wolframite-type O₄ScTa, (010) in-plane biaxial strain of +1.5%, no out-of-plane cell relaxation by HSE06+BSE → electron–hole binding energy of the lowest direct excitonic state 0.613 eV, E_opt (first bright exciton) 5.190 eV, index of refraction at 589 nm (excitons included) 2.262
Rb2AuI [Fm-3m] by HSE06+BSE → electron–hole binding energy of the lowest direct excitonic state 0.724 eV, E_opt (first bright exciton) 2.608 eV, index of refraction at 589 nm (excitons included) 2.529